Simulation summary

r2SCAN+rVV10 predicts that the band of the bend of OH bonded to Si (mixed with the Si-O stretch of OH bonded to Si; motion of the slab's own bonds; the higher in wavenumber of 2 such; 4 modes per cell) at the reacting site before the step O-H* + SiPh(OMe)3 → O-SiPh(OMe)2* + MeOH on α-cristobalite SiO2(101) with 4.9 single silanols per nm² (1.6 nm² cell) (remark: such values missed their lab check in r2SCAN+rVV10) has a harmonic wavenumber of the band's lowest mode of 950 cm-1, a harmonic wavenumber of the band's highest mode of 983 cm-1, a harmonic wavenumber (as seen by a field normal to the surface) of 951 cm-1 and a harmonic wavenumber (as seen by a field parallel to the surface) of 962 cm-1.
r2SCAN+rVV10 gives the band of the N-H stretch of NH bonded to two Si (9 modes per cell) on β-Si3N4(0001) with 6.0 F and 6.0 NH per nm² (1.5 nm² surface cell) (remark: such values missed their lab check in r2SCAN+rVV10) a harmonic wavenumber of the band's lowest mode of 3531 cm-1 and a harmonic wavenumber of the band's highest mode of 3535 cm-1.
r2SCAN+rVV10 predicts that the band of the antisymmetric Ge-H stretch of GeH3 bonded to Si (2 modes per cell) at the reacting site after the step GeH4(g) → GeH3* + H* (at the two atoms of one dimer (bare Si and bare Si)) on bare Si(001)-2×1 (2.4 nm² surface cell) (remark: the product may have lower forms) has a harmonic wavenumber of the band's lowest mode of 2135 cm-1, a harmonic wavenumber of the band's highest mode of 2150 cm-1, a harmonic wavenumber (as seen by a field normal to the surface) of 2150 cm-1 and a harmonic wavenumber (as seen by a field parallel to the surface) of 2138 cm-1.
r2SCAN+rVV10 gives the band of the bend of OH bonded to two Al (mixed with the bend of OH bonded to two Al and Hf; the higher in wavenumber of 2 such; 5 modes per cell) at the reacting site after the step O-H* + HfI4 → O-HfI3* + HI on hydroxylated α-Al2O3(0001) (15.3 bridging OH/nm²) (1.4 nm² surface cell) (remark: such values missed their lab check in r2SCAN+rVV10; the product may have lower forms) a harmonic wavenumber of the band's lowest mode of 868 cm-1 and a harmonic wavenumber of the band's highest mode of 947 cm-1.